DFT results

formula	space group	theory	cohesive energy by the RPA [eV per atom]
Ta-Mn compound TaMn	Pm-3m, cubic	the RPA on formation and cohesion (on r²SCAN's orbitals)	5.49
ZrMoN	P4/nmm	the RPA on formation and cohesion (on r²SCAN's orbitals)	6.88
Ti-Rh-Cu compound TiRh2Cu	P4/mmm, tetragonal	the RPA on formation and cohesion (on r²SCAN's orbitals)	5.31
manganese cobalt silicide Mn2Co3Si	Cmmm, orthorhombic	the RPA on formation and cohesion (on r²SCAN's orbitals)	3.90
magnesium nickel arsenide MgNi5As2	Immm, orthorhombic	the RPA on formation and cohesion (on r²SCAN's orbitals)	3.79
Mn-Ir compound Mn3Ir5	Cmmm, orthorhombic	the RPA on formation and cohesion (on r²SCAN's orbitals)	5.76
Zr-Os compound ZrOs	Pm-3m, cubic	the RPA on formation and cohesion (on r²SCAN's orbitals)	7.89